{"formula": "Be2 S3 Zn1", "sg": "I4/mmm", "xc": "r2SCAN+rVV10", "E_form [eV atom⁻¹]": -0.9}
{"formula": "Cl3 O3 P1 Sn1", "sg": "P-1", "xc": "HSE06 hybrid DFT", "computed minimum direct band gap [eV]": 4.79}
{"formula": "Al4 Ni9 Ta3", "sg": "Pm-3m", "xc": "r2SCAN meta-GGA", "modulus of elasticity in shear [GPa]": 73, "Young's modulus (Y) [GPa]": 194}
{"formula": "Ca2 Mo1 Nb1 O6", "sg": "P21/c", "xc": "HSE06 hybrid DFT", "largest atomic magnetic moment [μB]": 1.58, "μ_0M_s [T]": 0.00, "E(lowest non-FM order) − E(FM) [meV per magnetic atom]": -42}